Calculations on C_i near the SiO₂/4H-SiC(1-100) interface (in SiO₂ (amorphous), d = 5.7 Å from interface 1, bonded neighbours 1 O + 1 Si and 1 O + 2 Si in charge states +2 and -2, respectively) with HISS (remark: one site in one model; includes a wider rearrangement of the stack; the same calculation in HSE06 missed its lab check) yield a position of the +2/0 charge transition level relative to the valence-band maximum of 4H-SiC of 0.67 eV.